Calculated properties

compound & symmetry & case & functional & remark & result \\
\hline
Si-O hydrolysis aided by H$_{2}$PO$_{4}$⁻ (aqueous, SiO$_{2}$ modeled as the cluster Si(OSiH$_{3}$)$_{3}$-OH) & - & 1 M etchant, 3 more waters treated explicitly, associative channel & ωB97M-V/SMD//B3LYP-D4 & this method missed its lab check & Gibbs energy barrier at 25 °C (largest rise from the reactants or any minimum reached first) 56.1 kJ/mol; log10 of the Eyring rate per bond in s⁻¹ (25 °C, 1 mol/L of etchant) 3.0; log10 of the second-order Eyring rate constant per bond in L mol⁻¹ s⁻¹ (25 °C, dilute limit) 3.0 \\
α-cristobalite SiO$_{2}$ (101) with a trimethylsiloxy grafting density of 2.4 nm⁻² and a surface OH density of 2.4 nm⁻² & - & C atom (in a molecule with no bond to the surface; bonded to 3 H and S) of intact adsorbed MeSO3H, coverage = 0.61/nm2 & r2SCAN on r2SCAN+rVV10 geometries & one of several forms of this termination & Bader charge of C (ground state) -0.22 e; Bader charge of C (with the core hole, counting its charge) -1.19 e; adsorbate's gain of Bader electrons with the core hole (which overstates the charge transfer) 0.08 \\
hydroxylated wurtzite ZnO(0001) (5.6 bridging OH/nm²) & - & N atom (in C6H15InN; bonded to 3 C; accepting an H bond from O) of the adsorbed product of the step O-H* + InMe2(dmp) → O-InMe(dmp)* + CH4 (dmp = 3-dimethylaminopropyl), coverage = 0.92/nm2 & PBEsol ΔSCF on r2SCAN+rVV10 geometries & not checked against measurements; the slab has an unscreened polarization field; the product may have lower forms & core-level N 1s binding-energy shift (relative to N bonded to 3 C and In in gaseous InMe2(dmp)) -2.37 eV \\
zircon-type HfSiO$_{4}$ & - & hafnium-site germanium (GeHf), charge +1, spin 1/2, about C1 symmetry, nucleus: O with 1 Si at 1.67 Å and 1 Hf at 2.16 Å, with the most spin & DFT-HSE06 & - & isotropic ¹⁷O hyperfine coupling a -48.2 MHz; axial ¹⁷O hyperfine coupling b (A∥ = a + 2b) -115 MHz; quadrupole coupling eQVzz/h of ¹⁷O -12.6 MHz; field-gradient asymmetry η 0.67; net spin on the atom (in its Voronoi cell) 0.737 electrons; net s spin on the atom (in its PAW sphere) 0.011 electrons \\
MoBr4 adsorbed on Si-terminated Mo3Si(110) precovered with 17.7 Si per nm² & - & 1.35 nm² cell & RPBE//rev-vdW-DF2 & the same calculation in rev-vdW-DF2 missed its lab check on clean surfaces; the surface itself rearranges; the search may have missed a lower arrangement of the layer & adsorption energy (negative if bound) -1.01 eV \\
first intermediate in the aqueous cleavage of the Si-Si bond of SiH(OSiH3)(SiH3)-SiH3 (a cluster model of silicon's native oxide) by NH2O⁻ & - & 3 further explicit waters, etchant at 1 mol/L, associative path; at this point: adduct & B3LYP-D4/C-PCM & - & Si-Si distance (bond to the leaving group) 2.354 Å \\
(10$\bar{1}$0) face of GaN with no preadsorbed species & - & etch step SOCl2(g) → Cl (on 1 Ga) + SOCl (on 1 Ga and 1 N) (SOCl2 breaking its S-Cl bond), cell area 0.99 nm² & HSE06-D3(BJ)//r2SCAN+rVV10 & not checked against measurements; a lower product lies off this path & reaction energy (from the separated reactants to the product) -4.09 eV \\
wurtzite-phase Al$_{0.86}$Sc$_{0.14}$N(0001) film with top and bottom WSi$_{2}$(110) electrodes shorted together & - & 8 cation planes thick, ordered alloy with zigzag chains of the rarer cation, tetragonal WSi2 strained to fit the film, abrupt single-domain model & RPBE on r2SCAN+rVV10 geometries & the same calculation in r2SCAN+rVV10 missed its lab check; the electrode is strained by up to 7.7%; an electrode reconstructed; includes any change in the interface's bonding & change in the electron barrier on polarization switching (pointing away from the electrode minus toward it) -0.41 eV \\
Mo$_{3}$Al & No. 223 & aluminum-site zirconium (ZrAl) & PBEsol on r2SCAN geometries & not checked against measurements & solution energy (against bulk Zr and bulk Al) 1.97 eV \\
bare InP(110) & - & N atom (bonded to 2 C and Si) of intact adsorbed SiMe2(NMe2)2, coverage 0.68 per nm² & r2SCAN ΔSCF on r2SCAN+rVV10 geometries & its lab check passed, but had no case like this & core-level N 1s binding energy (from the vacuum level of the adsorbate-free surface, calibrated to one measured line) 403.72 eV \\
product complex of the gas-phase silylation Rh(MeCp)(chd) + SiH4 → Rh(SiH3)(chd) + MeCpH & - & singlet; MeCpH: 1-methylcyclopentadiene, chd: 1,3-cyclohexadiene & PW6B95-D3(BJ)//ωB97X-D3(BJ) & not checked against measurements & enthalpy at 298 K relative to the separated reactants 20.9 kJ/mol \\
amorphous ternary oxide containing indium and gallium in a mole ratio of 1 to 1 & - & O atom (bonded to 1 In and 2 Ga; 3.18 Å from the defect) at an O vacancy holding two H (charge +2; as one H on metal and a hydroxyl; the missing O was bonded to 3 Ga; nearest metals Ga at 1.9 Å, Ga at 2.0 Å, Ga at 2.4 Å, In at 3.3 Å and Ga at 3.3 Å) & DFT-r2SCAN & not checked against measurements; a learned potential made the glass; without the cell's charged background, about 0.2 eV higher per unit of positive charge; with the core hole its sign may differ & initial-state O 1s binding-energy shift (relative to its element's mean in the defect-free film) 0.11 eV; initial-state O 1s binding-energy shift (relative to the same atom without the defect) 0.00 eV \\